Calculated properties

Cs2LaCeSe4 [P-3m1]; r2SCAN+rVV10; average Bader charge of Cs: 0.77 e; average Bader charge of La: 1.86 e; average Bader charge of Ce: 1.82 e; average Bader charge of Se: -1.31 e